Calculated properties

formula & symmetry & system & theory & remark & result \\
\hline
Mo2SSe2Te & P3m1 & +3% biaxial strain in the (0001) plane & r2SCAN+rVV10 & doubtful: the gap is so narrow that the bands may be crossed or inverted & computed VBM–CBM gap 0.05 eV \\
IrBiS & #198 & - & DFT-HSE06 & - & average volume per atom 19.3 Å³ per atom \\
Fe3PtNi4 & Pmmm & -0.5% uniaxial strain along [100] & PET-OMat-S (machine-learned potential) & - & strain energy 0.239 meV atom⁻¹; applied uniaxial stress (σ > 0 for tension) -1.266 GPa \\
Gd4BiSbO4 & #123 & - & HISS & - & net magnetic moment μ 2.80 μB/atom \\
Hf4N2O5 & #108 & - & DFT-HSE06 & doubtful: two programs disagree under PBEsol & E_form -3.03 eV/atom \\
Rh7Au & #225 & - & PET-OMat-S (machine-learned potential) & - & average volume per atom 14.5 Å³ per atom \\
A15 Cr3Ge & - & under uniaxial strain of +1% in the [111] direction & MACE-MPA-0 (machine-learned potential) & - & strain energy 1.153 meV atom⁻¹; applied uniaxial stress (σ > 0 for tension) 3.076 GPa \\
ZrS (zirconium monosulfide) & #129 & - & LAK & - & DOS within ~0.2 eV of EF 0.674 states/eV per atom; mean magnitude of the group velocity on the Fermi surface 4.290 10⁵ m/s \\
KMoOsO6 & P-31m & - & DFT-HSE06 & doubtful: a missing or small moment may come from starting with too little spin, or none & net magnetic moment μ 0.00 μB/atom \\
LuFeGa5 & #123 & - & PET-OMat-S (machine-learned potential) & - & single-crystal elastic constant C44 56.57 GPa; ν_VRH 0.242; longitudinal acoustic velocity (polycrystalline average) 4.438 km/s; transverse sound velocity vt of the polycrystalline aggregate 2.589 km/s; θD from elastic constants 332.0 K \\
CaB4O7 (calcium tetraborate) & #63 & ε_biax = +3.6% in the (001) plane, all other strains zero & DFT-r2SCAN & doubtful & hole eff. mass (directional harmonic avg.) 2.787 m0 \\
Ti3Cr5 & #229 & - & DFT-r2SCAN & doubtful & DOS within ~0.2 eV of EF 0.903 states/eV per atom; degree of spin polarisation around EF -81.86 %; highest spin magnetic moment among all atomic sites 2.724 Bohr magnetons \\
Cd3Hg3SSe5 & #156 & - & mTASK & - & electron effective mass 0.08 m0 \\
RbKCu4Cl4I2 & #6 & +1.5% (100) biaxial strain & DFT-r2SCAN & - & strain energy 0.558 meV atom⁻¹; mean in-plane stress σ∥ (positive = tensile) 0.285 GPa \\
C20H10N4S2 & #2 & external pressure of 2 GPa & rVV10 & - & softest optical mode frequency at q = 0 (negative if unstable) 26.51 cm-1 \\
BaSr2RuSb2O6 & #156 & +1% (0001) biaxial strain & DFT-PBEsol & - & average volume per atom 15.8 Å³ per atom \\